PET-OMAD-S (machine-learned potential) gives cubic HCl (Fm$\bar{3}$m, cubic) (at 1.5 GPa) (remark: doubtful: it includes the strain energy of another functional's geometry) an enthalpy with the Pnma phase taken as zero of 1037 meV per atom.